DFT results

## ordered InSbS₁.₅Te₁.₅ [Pm, #6], ultrathin sheet, layer count 1
HSE06+D3(BJ) results
density of states within about 0.2 eV of the Fermi energy: 0.170 states/eV per atom

## Sc₃Pt₂Sn₃(101̄0) surface [P6̄2m, #189], 12.8 Å thick layer
HISS results
density of states within about 0.2 eV of the Fermi energy: 0.388 states/eV per atom